DFT results

triclinic RbH2N3O9 (P1) by HSE06 hybrid DFT → calculated least direct gap 4.80 eV, calculated band gap with spin-orbit coupling 4.80 eV
BaO (P63/mmc) by r2SCAN meta-GGA → elongation of the equilibrium shape 1.22, flatness of the equilibrium shape 1, share of the equilibrium shape on its main form of face 38 %, mean surface energy of the equilibrium shape 0.63 J/m², formation energy of a 5 nm particle -2.644 eV per atom, sphericity of the equilibrium shape 0.94
tetragonal GaInNa2Te4 (I-42m) by the study of doping limits (r2SCAN+rVV10, against HSE06's band edges) → p-type doping limit above the valence-band top -0.16 eV, n-type doping limit below the conduction-band bottom 0.02 eV
orthorhombic Sc2Si3S (Cmcm) by r2SCAN meta-GGA → density 3.32 g/cm³, cohesive energy 5.05 eV/atom, states at Fermi level 0.393 per eV per atom
orthorhombic La2TeO6 (P212121) by DFT (PBEsol) → net magnetic moment 0.0 μB per atom
Nb4O5 (P42/nmc) by r2SCAN meta-GGA → calculated least direct gap 0.39 eV
orthorhombic Sc7SrAs4S4 (Cmmm) by r2SCAN meta-GGA → density 4.26 g/cm³, energy above competing phases 36 meV/atom, cohesive energy 5.21 eV/atom, states at Fermi level 0.32 per eV per atom
Y4Al2O9 (P21/c) by r2SCAN meta-GGA → formation energy -3.7 eV per atom
PrRhGe2 (Cmcm), (111) surface by r2SCAN meta-GGA → work function 3.7 eV
orthorhombic TaSi2 (Fddd) by r2SCAN, quasi-harmonic to first order → mean linear thermal expansion at 300 K by r2SCAN 6.6 10⁻⁶/K, mean linear thermal expansion from 300 to 1000 K by r2SCAN 6.9 10⁻⁶/K, mean Grüneisen parameter at 300 K by r2SCAN 1.26, thermal pressure coefficient at 300 K by r2SCAN 3.11 MPa/K [expt.: TaSi2 (P6222): linear thermal expansion coefficient = 8.8 10⁻⁶/K (298 K)]
trigonal SnCr3C6SbTe2 (P3m1) by r2SCAN meta-GGA (remark: the magnetic order is undecided) → largest atomic moment 3.45 μB, magnetisation 0.14 T, size of the spin polarisation at Fermi level 15 %, lead of parallel spins over the best other order -248 meV per magnetic atom
Ta2WC2 (Immm) by r2SCAN meta-GGA → shear modulus 182 GPa, Young's modulus 453 GPa
NaLaCo2O5 (Pnma) by r2SCAN+U → density 5.91 g/cm³, energy above competing phases 30 meV/atom
RhPdCu2ZnAl3 (P4mm) by r2SCAN meta-GGA → formation energy -0.6 eV per atom
Ag3VSe4 (Pmn21) by HSE06 hybrid DFT → calculated band gap 1.0 eV
monoclinic La4CaO6 (C2/m) by r2SCAN meta-GGA → net magnetic moment 0.0 μB per atom
tetragonal Mo4AlCu2Cs3O16 (I-42d) by r2SCAN+U → formation energy -2.0 eV per atom
rhombohedral AlGaTe2 (R3m) by HSE06 hybrid DFT → calculated least direct gap 2.03 eV, calculated band gap with spin-orbit coupling 1.52 eV
orthorhombic Al4GaRu4Ge (Amm2), (001) face by RPBE → adsorption energy of H by RPBE -0.33 eV, adsorption energy of CO by RPBE -0.57 eV, adsorption energy of H less that of CO by RPBE 0.23 eV
tetragonal TiSiAs (P4/nmm), (001) face, slab: large by BEEF-vdW, on RPBE's structures → adsorption energy of Cl by BEEF-vdW -0.53 eV
KSc3O4 (R-3m) by r2SCAN meta-GGA → formation energy -3.1 eV per atom
monoclinic Hf2Te (C2/m) by DFT (PBEsol) → net magnetic moment 0.0 μB per atom
tetragonal Mg29O28 (P4/mmm) by r2SCAN meta-GGA → net magnetic moment 0.0 μB per atom
Zr4CuAl7 (P-3m1), (11-20) surface by r2SCAN meta-GGA → surface energy 1.8 J/m²